{"compound": "methylated amorphous SiO2 (a model of SiOCH), with 2.8 Si-CH3 and 1.4 OH per nm²", "system": "HCOOH adsorbed, 1.45 nm² cell", "method": "optB88-vdW//r2SCAN+rVV10", "remark": "not checked against measurements; one patch of a glass that a learned potential made; the slab may have a lower form", "molecular adsorption energy (negative if bound) [eV]": -0.85}